DFT results

Within r2SCAN+rVV10, a ferroelectric Pca2_1 Hf₀.₅Zr₀.₅O₂(001) film sandwiched between Ti-terminated TiN(111) electrodes under short-circuit conditions (8 cation planes thick, ordered alloy, rock-salt TiN strained to fit the film, abrupt single-domain model, polarization counted from cubic fluorite, with Zr in place of all the outermost cations at its top interface, polarized toward the top interface, at the interface that the polarization points away from) (remark: not checked against measurements) is found to have a density of atomic contacts across the interface between film-side O and electrode-side Ti of 22.7 per nm², a d_min(O_film–Ti_electrode) of 2.07 Å, a mean interfacial bond length between film O and electrode Ti of 2.16 Å, a density of atomic contacts across the interface between film-side Zr and electrode-side Ti of 13.9 per nm², a d_min(Zr_film–Ti_electrode) of 2.89 Å and a mean interfacial bond length between film Zr and electrode Ti of 3.46 Å.